compound  case  theory  remark  ΔEB(O 1s, initial state) with respect to the pristine-film O average [eV]  initial-state ΔBE(O 1s) vs. the same atom without the defect [eV]
amorphous InGaZnO4 (cooled at 3 K/ps)  O atom (bonded to 1 In, 2 Ga and 1 Zn; 2.44 Å from the defect) at interstitial H (charge -1; as H on metal; nearest metals Ga at 1.7 Å, Zn at 1.9 Å, Ga at 2.4 Å, Ga at 2.6 Å and Ga at 3.2 Å)  r²SCAN  not checked against measurements; a learned potential made the glass; usually not the lowest form at this charge; without the cell's charged background, about 0.2 eV higher per unit of positive charge; with the core hole its sign may differ  0.71  -0.15